Simulation summary

Task: estimate the DFT (r2SCAN) result for Hf6NiAs2 (space group P-62m).
Answer: arsenic 4p occupation number per atom 3.7 and occupied As 4p band center relative to the Fermi level -4.18 eV

Task: estimate the r2SCAN+rVV10 result for C13H9NO5 (space group P-1).
Answer: carbon 2p occupation number per atom 2.6, band center ε_2p − E_VBM of occupied C states -4.98 eV, hydrogen 1s occupation number per atom 0.7, band center ε_1s − E_VBM of occupied H states -5.31 eV, oxygen 2p occupation number per atom 4.5 and band center ε_2p − E_VBM of occupied O states -3.42 eV

Q: What does DFT (r2SCAN) give for CmTaO4 (space group P2/c)?
A: The occupation number n_6d per Cm atom is 1.1, the centre of the filled Cm 6d band with respect to the valence band maximum is -3.55 eV, the occupation number n_5f per Cm atom is 7.1, the centre of the filled Cm 5f band with respect to the valence band maximum is -0.61 eV, the tantalum 5d occupation number per atom is 2.3 and the band center ε_5d − E_VBM of occupied Ta states is -4.20 eV.

Task: estimate the DFT (r2SCAN) result for NaLiCe2S4 (space group Imma).
Answer: cerium 5d occupation number per atom 1.7, cerium 4f occupation number per atom 1.2, band center ε_4f − E_VBM of occupied Ce states -0.41 eV, sulfur 3p occupation number per atom 4.8 and band center ε_3p − E_VBM of occupied S states -3.21 eV

Q: What does DFT (r2SCAN) give for Ca3Pa2PuP6 (space group C2/m)?
A: The phosphorus 3p occupation number per atom is 4.0 and the occupied P 3p band center relative to the Fermi level is -2.64 eV.

Q: What does r2SCAN+rVV10 give for C32H24Br4N8O10Zn (space group P-1)?
A: The zinc 3d occupation number per atom is 10, the band center ε_3d − E_VBM of occupied Zn states is -4.01 eV, the carbon 2p occupation number per atom is 2.5, the band center ε_2p − E_VBM of occupied C states is -5.06 eV, the oxygen 2p occupation number per atom is 4.7 and the band center ε_2p − E_VBM of occupied O states is -4.11 eV.

Task: estimate the DFT (r2SCAN) result for ZrW6Mo5 (space group Immm).
Answer: zirconium 4d occupation number per atom 3.3, occupied Zr 4d band center relative to the Fermi level -2.38 eV, tungsten 5d occupation number per atom 4.8, occupied W 5d band center relative to the Fermi level -2.72 eV, molybdenum 4d occupation number per atom 5.2 and occupied Mo 4d band center relative to the Fermi level -2.86 eV

Task: estimate the DFT (r2SCAN) result for Au4In2Ge (space group P-1).
Answer: gold 5d occupation number per atom 9.6, occupied Au 5d band center relative to the Fermi level -4.77 eV, indium 5s occupation number per atom 1.4, occupied In 5s band center relative to the Fermi level -5.26 eV, indium 5p occupation number per atom 2.0 and occupied In 5p band center relative to the Fermi level -3.79 eV